First-principles data

Crystal & Symmetry & Method & E_coh [eV/atom] \\
\hline
Pt2B & P63/mmc & DFT (r2SCAN) & 6.02 \\